First-principles data

Calculations on orthorhombic Sn<sub>3</sub>Ca<sub>3</sub>Sr<sub>4</sub>N<sub>2</sub> [No. 65] with r2SCAN yield an interband ε2 (0.5 eV) of 5.8, an interband ε2 (0.75 eV) of 4.1, an interband ε2 (1 eV) of 5.2, an interband ε2 (1.25 eV) of 7.0, an interband ε2 (1.5 eV) of 12 and an interband ε2 (2 eV) of 11.
With r2SCAN, we obtain for MgZn2-type Os<sub>2</sub>Pu an interband ε2 (0.5 eV) of 70, an interband ε2 (0.75 eV) of 67, an interband ε2 (1 eV) of 65, an interband ε2 (1.25 eV) of 58, an interband ε2 (1.5 eV) of 47 and an interband ε2 (2 eV) of 34.
With r2SCAN, we obtain for trigonal CuNiAs<sub>2</sub> [No. 164] an interband ε2 (3 eV) of 9.8 and an interband ε2 (5 eV) of 6.7.
Calculations on MgGaSb [Pnma] with r2SCAN yield an interband ε2 (0.5 eV) of 8.5, an interband ε2 (0.75 eV) of 5.4, an interband ε2 (1 eV) of 7.7, an interband ε2 (1.25 eV) of 14, an interband ε2 (1.5 eV) of 30 and an interband ε2 (2 eV) of 51.
Calculations on Co2ZnGa2 [P4/mbm] with r2SCAN yield an interband ε2 (3 eV) of 12 and an interband ε2 (5 eV) of 19.
Calculations on tetragonal GaPd<sub>6</sub>As [No. 123] with r2SCAN yield an interband ε2 (3 eV) of 15 and an interband ε2 (5 eV) of 6.3.
Calculations on trigonal CrMo<sub>2</sub> [No. 164] with r2SCAN yield an interband ε2 (3 eV) of 26 and an interband ε2 (5 eV) of 16.
With r2SCAN, we obtain for tetragonal GaIrMg<sub>4</sub> [No. 140] an interband ε2 (0.5 eV) of 31, an interband ε2 (0.75 eV) of 37, an interband ε2 (1 eV) of 50, an interband ε2 (1.25 eV) of 29, an interband ε2 (1.5 eV) of 19 and an interband ε2 (2 eV) of 17.
Calculations on tetragonal Zn<sub>8</sub>Pd<sub>4</sub>Sr [No. 139] with r2SCAN yield an interband ε2 (3 eV) of 8.1 and an interband ε2 (5 eV) of 4.6.
Calculations on Cu6Zn5Ge [P2/m] with r2SCAN yield an interband ε2 (0.5 eV) of 109, an interband ε2 (0.75 eV) of 50, an interband ε2 (1 eV) of 30, an interband ε2 (1.25 eV) of 24, an interband ε2 (1.5 eV) of 22 and an interband ε2 (2 eV) of 14.
With r2SCAN, we obtain for monoclinic Cu<sub>3</sub>SrGe<sub>2</sub> [No. 12] an interband ε2 (3 eV) of 10 and an interband ε2 (5 eV) of 7.0.
Calculations on tetragonal In<sub>6</sub>Cu<sub>4</sub>Y [No. 121] with r2SCAN yield an interband ε2 (3 eV) of 11 and an interband ε2 (5 eV) of 4.6.